Formula	Space group	System	Method	Remark	Result	measured
Pca2_1 ZrO2 (111) slab in vacuum (5 cation layers)	-	P ∥ c, Cl⁻(ads) on the P+ face and H⁺(ads) on the P− face, 1 of each per 46 Å² cell	one-shot HSE06 on r2SCAN+rVV10 orbitals and geometries	not checked against measurements	surface energy (mean of both faces, relative to the crystal and free HCl at 0 K) 0.8 J/m²; energy relative to the bulk monoclinic (P21/c) phase and free HCl at 0 K 303.8 meV per cation; energy of the crystal that it was cut from relative to the bulk monoclinic (P21/c) phase 62.4 meV per cation; energy change from the bare film (per pair of charges put on the faces, taking up HCl, negative if favorable) -2.285 eV	-
slab model of the orthorhombic Pbcn Hf0.5Zr0.5O2 (011) surface (free-standing, 8 cation layers)	-	indices defined for lattice constants 4.9, 5.7, 5.2 Å, hafnium and zirconium occupying alternate planes, nothing adsorbed	PBEsol on r2SCAN+rVV10 geometries	not checked against measurements	surface energy (mean of both faces) 1.6 J/m²; energy relative to the bulk monoclinic (P21/c) phase 618.3 meV per cation; energy of the crystal that it was cut from relative to the bulk monoclinic (P21/c) phase 146.2 meV per cation; magnitude of the difference between its faces' vacuum levels 0.27 eV	-
platinum dialuminide(331) surface	Fm-3m, #225	outer planes as cut: Al/Al/Pt/Al at depths of 0.0/0.7/1.0/1.4 Å	RPBE//rev-vdW-DF2	not checked against measurements; the surface reconstructs far from this termination	surface energy (at mid-range chemical potentials) 1.1 J/m²	-
a free-standing (-201) film of 6 cation layers cut from β (C2/m) Ga2O3	-	indexed on a 12.2 × 3.0 × 5.8 Å cell, 2×1 cell, with 2 H2O taken up on each face per 45 Å² cell	LDA on r2SCAN+rVV10 geometries	the same calculation in r2SCAN+rVV10 missed its lab check	surface energy (mean of both faces, relative to the crystal and free H2O at 0 K) -0.1 J/m²; energy change from the bare film (per H2O taken up, negative if favorable) -1.625 eV	-
free-standing (011) slab of monoclinic (P21/c) HfO2 with 8 cation layers	-	surface loading of 2 H2O for every 37 Å² of each face	r2SCAN+rVV10	this method missed its lab check	surface energy (mean of both faces, relative to the crystal and free H2O at 0 K) 0.3 J/m²; energy change from the bare film (per H2O taken up, negative if favorable) -1.983 eV	-
unsupported (11-20) nanosheet of 10 cation layers taken from the wurtzite polymorph of GaN (P6_3mc)	-	surface loading of 3 HF for every 29 Å² of each face	r2SCAN+rVV10	not checked against measurements	surface energy (mean of both faces, relative to the crystal and free HF at 0 K) -1.2 J/m²; energy relative to the bulk wurtzite (P63mc) phase and free HF at 0 K -221.7 meV per cation; energy change from the bare film (per HF taken up, negative if favorable) -2.044 eV	-
WAl5(0001) surface	P6_322, #182	outer planes as cut: Al3/Al2W/Al3/Al2W at depths of 0.0/2.2/4.4/6.6 Å	RPBE//rev-vdW-DF2	not checked against measurements	surface energy (at mid-range chemical potentials) 1.1 J/m²	-
anatase TiO2 (112) (bulk I41/amd, free-standing slab, 4 cation layers)	-	no adsorbates	one-shot HSE06 on r2SCAN+rVV10 orbitals and geometries	not checked against measurements	surface energy (mean of both faces) 0.8 J/m²	-
a free-standing (001) film of 5 cation layers cut from θ (C2/m) Al2O3	-	indexed on a 11.8 × 2.9 × 5.6 Å cell, bare	r2SCAN on r2SCAN+rVV10 geometries	not checked against measurements	surface energy (mean of both faces) 2.1 J/m²; energy relative to the bulk α (corundum, R-3c) phase 507.5 meV per cation; energy of the crystal that it was cut from relative to the bulk α (corundum, R-3c) phase 54.6 meV per cation; magnitude of the difference between its faces' vacuum levels 0.34 eV	-
dinickel silicide(100) surface	Pnma, #62	outer planes as cut: Si/Ni/Ni/Ni at depths of 0.0/0.2/0.9/1.3 Å, axes: 5.0 × 3.7 × 7.0 Å	RPBE//rev-vdW-DF2	not checked against measurements	surface energy 2.1 J/m²	-
zirconium disilicide(130) surface	Cmcm, #63	outer planes as cut: Si/Zr/Si/Si at depths of 0.0/0.2/0.3/1.2 Å, axes: 3.7 × 14.8 × 3.7 Å	optB88-vdW//rev-vdW-DF2	not checked against measurements	surface energy 1.6 J/m²	-
copper(331) surface	Fm-3m, #225	stepped surface with (111) terraces, unreconstructed	DFT (PBEsol)	not checked against measurements	surface energy 1.9 J/m²	Cu (Fm-3m): mean surface energy = 1.7 J/m² (solid-vapor)
rhodium silicide(111) surface	Pnma, #62	outer planes as cut: Rh/Si/Rh/Si at depths of 0.0/0.8/1.0/1.1 Å, axes: 5.6 × 3.1 × 6.4 Å	r2SCAN+rVV10//rev-vdW-DF2	not checked against measurements	surface energy 2.2 J/m²	-